With DFT-r2SCAN, we obtain for a (001) film of Au (about 10 Å thick, with Pt for the outermost Au) (remark: doubtful) a N(E) within ~0.2 eV of E<sub>F</sub> of 0.785 states/eV per atom. Calculations on the (11-20) surface of CuAl [R-3m] (6.9 Å film) with DFT-r2SCAN (remark: doubtful) yield a N(E) within ~0.2 eV of E<sub>F</sub> of 0.326 states/eV per atom. Calculations on a slab cut parallel to the (11-20) plane of Ag1 Al3 (about 10 Å thick, with Mg for the outermost Ag) with DFT-r2SCAN (remark: doubtful) yield a N(E) within ~0.2 eV of E<sub>F</sub> of 0.433 states/eV per atom. Calculations on the (001) surface of MoSi2-type Au2Al [I4/mmm] (17.4 Å film) with PW91 yield a N(E) within ~0.2 eV of E<sub>F</sub> of 0.261 states/eV per atom. Calculations on a slab cut parallel to the (001) plane of Ge1 Ni1 (about 9 Å thick) with DFT-PBE (remark: doubtful) yield a N(E) within ~0.2 eV of E<sub>F</sub> of 0.490 states/eV per atom. Calculations on the (010) monoclinic Ag2 Cu1 Sn1 surface [P2<sub>1</sub>/m, No. 11] (7.0 Å film) with PBEsol+D3(BJ) yield a N(E) within ~0.2 eV of E<sub>F</sub> of 0.369 states/eV per atom. With r2SCAN+SOC, we obtain for the (100) tetragonal Ge1 Si1 W1 surface [I4mm, No. 107] (4.9 Å film) a N(E) within ~0.2 eV of E<sub>F</sub> of 0.416 states/eV per atom. With DFT-PBE, we obtain for the (0001) surface of Pt2Rh [P-3m1] (13.6 Å film) a N(E) within ~0.2 eV of E<sub>F</sub> of 2.049 states/eV per atom.